[r2SCAN on r2SCAN+rVV10 geometries] Si-terminated bare CoSi2(111) surface (outermost trilayer Si-Co-Si), intact adsorbed SiI4, coverage 0.91 per nm² (remark: at best metastable, as a reacted form is lower): Φ (with adsorbate) = 4.62 eV
[HISS] beta-Si3N4, H_{i}-Al_{Si} associate, net spin 1 μB at charge -1 and 0 μB at charge -2 (remark: one charge is never the lowest (negative U); it has rearranged away from the named sites; the pair isn't bound at some charges; such values missed their lab check): photon energy of vertical emission on electron capture at charge -1, if radiative = 1.10 eV, vertical photoionization energy for electron emission from charge state -2 = 5.21 eV, vertical emission energy for radiative hole capture at charge state -2 = 1.41 eV, vertical excitation energy from the VBM to the defect level, initial charge state -1 = 5.53 eV
[r2SCAN+rVV10] HfCp(NMe2)3 adsorbed on Si0.5Ge0.5(100), with OH on each dimer's Si and H on its Ge, on alternate sides of the row, coverage 0.82 per nm², intact (remark: one random arrangement of the alloy): q_ads (Bader, net) = 0.10 e, change in vacuum level on adsorption = -0.64 eV
[DFT-r2SCAN] Ru in P63/mmc, Mn-C pair (Mn on Ru's site and interstitial C), 96-site supercell, 1.97 Å apart, sharing 4 host neighbours, C beside 5 Ru (remark: the functionals find different magnetic states): μ(Mn) = 3.01 μB, μ(C) = 0.04 μB